DFT results

| compound | space group | system | method | remark | result | experiment |
|---|---|---|---|---|---|---|
| Ti<sub>5</sub>Zr<sub>3</sub>PN<sub>7</sub> | P1 | close pair | r2SCAN+rVV10 | - | average DOS within approximately ±0.4 eV of the Fermi level 0.429 states/eV per atom | - |
| CuNiZrSi<sub>2</sub> | I-4m2 | (100) surface plane, 5.6 Å film | SevenNet-l3i5 (machine-learned potential) | - | E<sub>surf</sub> 1.73 J/m^2 | - |
| rock salt strontia | Fm-3m | Bi substitutional on Sr, 1 in 16 | DD-r2SCANH | - | calculated maximum bandgap in the neighbourhood of the Fermi energy 4.505 eV; calculated energy gap between occupied and unoccupied states 0.000 eV | undoped SrO (Fm-3m): band gap = 5.7 eV |
| Hg<sub>2</sub>MgSeTe<sub>2</sub> | Cm | (010) surface plane, 9.0 Å film | HISS+SOC | - | calculated E<sub>g</sub> (direct) 2.047 eV | - |
| V3S4 | P63/m | Cl substituting for S (4-fold site), 1 in 16 | HISS | - | average DOS within approximately ±0.4 eV of the Fermi level 0.107 states/eV per atom | - |
| magnesium heptaboride | Imma | Ga substitutional on B (site 5 of 5), 1 in 56 | SevenNet-0+D3(BJ) (machine-learned potential) | - | substitutional energy 1.73 eV | - |
| AlAu<sub>3</sub>Pd<sub>3</sub>Ni | C2/c | - | EAM (force field) | doubtful: it relaxed to a cell whose proportions differ from the given one's by over 8% | transverse elastic wave velocity in the polycrystal 1.725 km s⁻¹; Debye temperature (elastic) 232.9 K | - |
| PtI2Br | C2/c | - | DFT (r2SCAN) | doubtful | hole effective mass (harmonic mean over directions) 1.836 m_e | - |
| CsMg2Zn2As3 | P-4m2 | - | DFT (r2SCAN) | - | calculated maximum bandgap in the neighbourhood of the Fermi energy 1.360 eV; calculated energy gap between occupied and unoccupied states 1.360 eV | - |
| H<sub>6</sub>CdI<sub>2</sub>C<sub>2</sub>N<sub>2</sub>O<sub>2</sub> | P-1 | - | HSE06+D3 | - | lattice parameter a 4.199 Å; cell parameter along the b axis 7.605 Å; c-axis length 8.321 Å | - |
| SnPb<sub>4</sub>Se<sub>4</sub>Te | Cm | (010) surface plane, 6.5 Å film | DFT (LDA) | - | ionization potential 4.75 eV | - |
| MoB | C2/c | Mg substituting for Mo, 1 in 14 | DFT (r2SCAN) | - | substitutional energy 1.03 eV | - |
| IrScY | Pnma | (010) surface plane, 12.7 Å film | MS-B86bl | - | average DOS within approximately ±0.2 eV of the Fermi level 0.886 states/eV per atom | - |
| cubic potassium tantalum oxide | - | Sr substitutional on K, 1 in 8 | DFT (r2SCAN) | - | lattice parameter a 3.994 Å; average distance from the dopant site to its 12 nearest neighbors 2.776 Å; atomic volume change ΔΩ/Ω<sub>0</sub> 0.307 % | - |
| AuRh<sub>4</sub>La<sub>2</sub>As<sub>3</sub> | P-4m2 | neutral Rh self-interstitial, 30-atom cell, from the pure elements | WC | doubtful: it includes the strain energy of another functional's geometry | formation enthalpy 1.95 eV | - |
| GeSi<sub>5</sub> | Pmn2<sub>1</sub> | (010) surface plane, 11.6 Å film, hydrogen-capped | hybrid DFT (HSE06) | - | EA 3.51 eV | - |